CsAs3F10 (space group Pm) by DFT (r2SCAN) => net spin moment 0.00 μB per atom
ZrNF (space group P21/c) by hybrid DFT (HSE06) => net spin moment 0.00 μB per atom
IrGe (space group C2/m) by DFT (r2SCAN) => net spin moment 0.00 μB per atom
UN (space group R-3m) by DFT (r2SCAN) => net spin moment 0.00 μB per atom
TlCuCrF6 (space group C2/c) by r2SCAN+rVV10 => net spin moment 0.00 μB per atom
MnRuO4 (space group Cmmm) by r2SCAN+U => net spin moment 0.17 μB per atom
HfZrO4 (space group Cmmm) by DFT (r2SCAN) => net spin moment 0.00 μB per atom
hexagonal CoS by DFT (PBE) => net spin moment 0.00 μB per atom
1T-PtSe2 (space group P-3m1) by r2SCAN+rVV10 => net spin moment 0.00 μB per atom
LiScHfO4 (space group P2/m) by hybrid DFT (HSE06) => net spin moment 0.00 μB per atom
BaLa2CoS5 (space group I4/mcm) by DFT (r2SCAN) => net spin moment 0.00 μB per atom
LiBeBO3 (space group P-6) by DFT (r2SCAN) => net spin moment 0.00 μB per atom